First-principles data

When UGeO₄ (I4₁/a) is calculated with r2SCAN+U, the bulk modulus is 189 GPa.
We ran r2SCAN meta-GGA on Pt₃CuZn₄ (I4/mmm) and found that its elastic modulus c11 is 249 GPa, its elastic modulus c12 is 140 GPa, its elastic modulus c13 is 155 GPa, its elastic modulus c33 is 213 GPa, its elastic modulus c44 is 80.1 GPa and its elastic modulus c66 is 93.4 GPa.
When Al₂GeS (I4̄2d) is calculated with HSE06 hybrid DFT, the theoretical direct band gap is 2.14 eV and the theoretical band gap with SOC is 1.76 eV.
When CsK3In2Cl6 (C2/m) is calculated with r2SCAN+rVV10, the electric field gradient V_zz at Cs is -5.34 ×10²¹ V/m², the asymmetry parameter of the electric field gradient at Cs is 0.30, the Cs NQCC (absolute value) is 0.443 MHz, the highest-frequency Cs NQR line is 0.094 MHz, the electric field gradient V_zz at In is -2.03 ×10²¹ V/m² and the asymmetry parameter of the electric field gradient at In is 0.24.
When Pd₁₂Ga₃Sn (P4/mmm) is calculated with r2SCAN meta-GGA, the Pd-4d N(E_F) per eV per Pd atom is 0.75, the Ga-4s N(E_F) per eV per Ga atom is 0.20, the Ga-4p N(E_F) per eV per Ga atom is 0.17, the Sn-5s N(E_F) per eV per Sn atom is 0.16 and the Sn-5p N(E_F) per eV per Sn atom is 0.21.
When Sc₁₂Co₆Al (Im3̄) is calculated with r2SCAN meta-GGA, the electric field gradient V_zz at Sc is 1.93 ×10²¹ V/m², the asymmetry parameter of the electric field gradient at Sc is 0.81, the Sc NQCC (absolute value) is 10.3 MHz, the highest-frequency Sc NQR line is 2.05 MHz, the electric field gradient V_zz at Co is 5.17 ×10²¹ V/m² and the asymmetry parameter of the electric field gradient at Co is 0.77.
When Li₂ZnHfO₄ (I4̄m2) is calculated with r2SCAN meta-GGA, the effective mass of electrons is 0.63 m0.
When Ba₂FeNbO₆ (Fm3̄m) is calculated with GW (G0W0@r2SCAN), the theoretical direct band gap is 3.24 eV, the theoretical band gap with SOC is 3.19 eV, the quasiparticle weight at the valence band maximum is 0.75 and the QP weight at the CBM is 0.67.